* CdHgZnSe<sub>3</sub> [P1], neutral Zn vacancy (site 1 of 2), 24-atom cell: BLYP (remark: doubtful) net spin magnetic moment per cell 0.424 Bohr magnetons, maximum local spin moment 0.069 Bohr magnetons